Simulation summary

Formula  Symmetry  System  Functional  Remark  Highest Γ-point phonon frequency [cm^-1]
Cd₂Mg₂SSe₅Zn₂  C2, no. 5  -  DFT (PBEsol)  without LO-TO splitting  328
BiGa₂Ir₄Nb₄Sb  I4̄, no. 82  -  r2SCAN meta-GGA  without LO-TO splitting  254
ordered Sn₀.₄Ge₀.₂Si₀.₄  R3̄m, no. 166  -  GFN1-xTB (tight binding)  without LO-TO splitting  390
Br₃Mg₃P  Pm3̄m, no. 221  -  HSE06 hybrid DFT  without LO-TO splitting  248
stannite Ag₂CdSe₄Sn  -  +1.5% equibiaxial strain in (110)  DFT (PBEsol)  without LO-TO splitting  218
HgNi  Pm-3m  -1.5% biaxial strain in the (001) plane  DFT (PBEsol)  without LO-TO splitting  193
Al₃AsBi₃In  Amm2, no. 38  same cell size and shape as InAl₃AsSb₃  PET-OMat-S (machine-learned potential)  without LO-TO splitting  336
CNiY₂Zn  P4/mmm, no. 123  -  MACE-MPA-0 (machine-learned potential)  without LO-TO splitting  717